Simulation summary

- Ge2PtZr(100) surface (space group Pmn21), 8.2 Å thick: PET-OMAD-S (machine-learned potential) surface formation energy 1.37 J m-2
- AuMg3(0001) surface (space group P63/mmc), 12.8 Å thick: MACE-MPA-0 (machine-learned potential) surface formation energy 0.79 J m-2
- C40 niobium disilicide(0001) surface (space group P6422), 6.6 Å thick: GGA-PBEsol surface formation energy 2.51 J m-2
- C4Ti2WZr(11-20) surface (space group R-3m), 7.8 Å thick: PET-OMat-S (machine-learned potential) surface formation energy 2.88 J m-2
- CsRbI2 (space group R-3m), (11-20) surface, 8.1 Å film: MACE-MPA-0 (machine-learned potential) surface formation energy 0.20 J m-2
- CoCu(11-20) surface (space group P-6m2), 8.6 Å thick: PET-OMat-S (machine-learned potential) surface formation energy 1.96 J m-2
- ordered Sc0.5Al0.5N(11-20) surface (space group R-3m), 7.6 Å thick: MACE-MPA-0+D3(BJ) (machine-learned potential) surface formation energy 3.13 J m-2
- CN2Zr3(10-10) surface (space group P-3m1), 11.3 Å thick: GGA-PBEsol surface formation energy 2.95 J m-2
- TiNiSi (space group F-43m), (110) surface, 7.9 Å film: GGA-PBEsol (remark: doubtful: it includes the strain energy of another functional's geometry) surface formation energy 2.57 J m-2
- quartz-type germanium dioxide(0001) surface, 7.7 Å thick: GGA-PBE surface formation energy 0.78 J m-2
- chalcopyrite zinc germanium phosphide(110) surface, 5.8 Å thick: DFT-LDA (remark: doubtful: it includes the strain energy of another functional's geometry) surface formation energy 1.02 J m-2
- HgN2Si(11-20) surface (space group P3m1), 4.7 Å thick: r²SCAN (remark: doubtful: it includes the strain energy of another functional's geometry) surface formation energy 0.24 J m-2